Computed values

rev-vdW-DF2 run on 2×1-reconstructed (100) face of silicon with each row consisting of identically oriented OH–Si–Si–H dimers, band of the bend of SiH bonded to three Si (2 modes per cell) at the reacting site after the step O-H* + HfCl4 → O-HfCl3* + HCl, 1.2 nm² cell (remark: not checked against measurements; the product may have lower forms) finished: integrated IR absorption intensity per cell, polarised along the surface normal = 1.0 km/mol
GGA-PBEsol run on bare Ru(0001), band of the symmetric Ru-Si stretch of Si bonded to three Ru (one mode per cell) at the reacting site after the step SiH2* → SiH* + H* (earlier: SiH4 dissociates at its bond to H, then the fragment gives H to the face), 1.0 nm² cell (remark: not checked against measurements; one H had left the Si atom beforehand, which the equation doesn't show; the product may have lower forms) finished: integrated IR absorption intensity per cell, polarised along the surface normal = 0.2 km/mol